DFT results

| compound | space group | case | theory | remark | result |
|---|---|---|---|---|---|
| GeMn3Si | R-3m, no. 166 | - | r2SCAN | - | V/N 14.4 Å^3/atom |
| Ni2Se4Zn | I41/amd, no. 141 | In_{Zn}, site fraction 1/4 | r2SCAN+SOC | doubtful: it includes the strain energy of another functional's geometry | energy of substitution 0.31 eV |
| Al2AsP | - | (110)-oriented slab, thickness t ≈ 8 Å | HSE06 | - | calculated band gap Eg 1.90 eV |
| In4Ga4Se5Te3 | Pm | neutral Te-on-Se antisite (site 2 of 5), 32-atom cell | r2SCAN+D3(BJ) | - | calculated maximum gap around the Fermi energy 0.878 eV; calculated HOMO-LUMO energy gap ΔEHL 0.878 eV |